DFT results

Calculations on Cs2PbF6 (P-3m1) with HSEsol yield a net spin moment of 0.00 μ_B/atom.
With r2SCAN, we obtain for Mg2Au5 (C2/m) a net spin moment of 0.00 μ_B/atom.
Calculations on Rb5K3O4 (Pm) with r2SCAN yield a net spin moment of 0.00 μ_B/atom.
With r2SCAN, we obtain for AgAu3 (Pmmn) a net spin moment of 0.00 μ_B/atom.
With r2SCAN, we obtain for Li2C (C2/m) a net spin moment of 0.00 μ_B/atom.
Calculations on Y3Ag3Sn2Se8 (R-3m) with r²SCAN+rVV10 yield a net spin moment of 0.00 μ_B/atom.
With r2SCAN, we obtain for WReFe2B2 (Pmn21) a net spin moment of 0.00 μ_B/atom.
With r2SCAN, we obtain for LiMn2SbTe (P4mm) a net spin moment of 0.00 μ_B/atom.
Calculations on Ti2MoIr3Ga3 (R-3c) with PBE yield a net spin moment of 0.00 μ_B/atom.
Calculations on Au4In (P21/m) with r2SCAN yield a net spin moment of 0.00 μ_B/atom.
With r²SCAN+rVV10, we obtain for UNBr (P63/mmc) a net spin moment of 0.00 μ_B/atom.
With r2SCAN, we obtain for Na2Tl5Bi (I4/mmm) a net spin moment of 0.00 μ_B/atom.
With r²SCAN+rVV10, we obtain for Cu2MnGa (P4/nmm) a net spin moment of 0.00 μ_B/atom.
With r2SCAN, we obtain for KTl5S3 (Cm) a net spin moment of 0.00 μ_B/atom.
With r²SCAN+D4, we obtain for As2Te12Cl4 (C2) a net spin moment of 0.00 μ_B/atom.
Calculations on NbVSi (I4/mmm) with r2SCAN yield a net spin moment of 0.00 μ_B/atom.
With r2SCAN, we obtain for VOBr (Pmmn) a net spin moment of 0.00 μ_B/atom.
Calculations on Cr(OH)2 (P1) with r2SCAN yield a net spin moment of 0.00 μ_B/atom.
With r2SCAN, we obtain for Na2CuMgF7 (Imma) a net spin moment of 0.00 μ_B/atom.
With r²SCAN+rVV10, we obtain for CsCuCl3 (P-3) (remark: the magnetic order is undecided) a net spin moment of 0.07 μ_B/atom.
Calculations on Tl2HgBr4 (Pbam) with r²SCAN+rVV10 yield a net spin moment of 0.00 μ_B/atom.
With r²SCAN+D4, we obtain for Zr2TiS6 (P-31m) a net spin moment of 0.00 μ_B/atom.
With r²SCAN+U, we obtain for Na2MoO3(SeO3) (P213) a net spin moment of 0.00 μ_B/atom.
With r²SCAN+rVV10, we obtain for Hf2CS2 (P-3m1) a net spin moment of 0.00 μ_B/atom.
With rev-vdW-DF2, we obtain for PtGeBr6 (R-3) a net spin moment of 0.00 μ_B/atom.
Calculations on CsTaWO6 (Ima2) with r2SCAN yield a net spin moment of 0.00 μ_B/atom.
Calculations on LiAuI4 (P21/c) with r²SCAN+rVV10 yield a net spin moment of 0.00 μ_B/atom.
Calculations on LaVO3 (Pnma) with r²SCAN+rVV10 yield a net spin moment of 0.00 μ_B/atom.
Calculations on B5C2 (C2/m) with r2SCAN yield a net spin moment of 0.00 μ_B/atom.
With r2SCAN, we obtain for TiBi2 (Fddd) a net spin moment of 0.00 μ_B/atom.
Calculations on K2Ti2O5 (C2/m) with r2SCAN yield a net spin moment of 0.00 μ_B/atom.
Calculations on CsK4Br5 (Immm) with r²SCAN+rVV10 yield a net spin moment of 0.00 μ_B/atom.